Simulation summary

According to r2SCAN on r2SCAN+rVV10 geometries, a surface F atom (bonded to Al; 0.1 Å below the adsorbate-free surface's top heavy atom; one of 2 alike) beside intact adsorbed HF on AlN(0001) surface with three F atoms per four surface Al atoms (adsorption density 1.00 nm⁻²) (remark: the slab has an unscreened polarization field; partly dissociated, with a bond stretched by over 18%; a bond of the surface opens) has a ground-state partial charge on F from Bader analysis of -0.85 e, a Bader charge of F with the core hole (hole charge included) of -0.01 e and a highest minus lowest initial-state F 1s core-level shift (CLS) among like atoms of 0.22 eV.

According to r2SCAN on r2SCAN+rVV10 geometries, an F atom (in F4W; bonded to W; F-W 1.84 Å) of the adsorbed product of the step WF5* → WF4* + F* (earlier: WF6 dissociates at its bond to F) on clean m-HfO₂(-111) (adsorption density 0.76 nm⁻²) (remark: the product may have lower forms) has a ground-state partial charge on F from Bader analysis of -0.61 e, a Bader charge of F with the core hole (hole charge included) of 0.05 e and a Bader electrons gained by the adsorbate upon core-hole creation (overestimates the charge transfer) of 0.34.

According to DFT-r2SCAN, an added fluorine atom in amorphous Ta₇₅Si₂₅ (in one cell, at the highest saddle of the easiest endless path, with nearby atoms Ta 2.08, Ta 2.11, Ta 2.16, Ta 2.63 Å away) (remark: a learned potential made the glass) has a QTAIM charge on F of -0.86 e, an approximate V̄_F per atom of 8.7 Å³ and a greatest distance moved by a host atom (one of the tantalum atoms) of 0.40 Å.

According to r2SCAN on r2SCAN+rVV10 geometries, an F atom (bonded to B; one of 2 alike) of intact adsorbed BF3 on bare GaN(10-10) (coverage 1.01 per nm²) (remark: partly dissociated, with a bond stretched by over 18%) has a ground-state partial charge on F from Bader analysis of -0.85 e, a Bader charge of F with the core hole (hole charge included) of -0.01 e and a Bader electrons gained by the adsorbate upon core-hole creation (overestimates the charge transfer) of 0.15.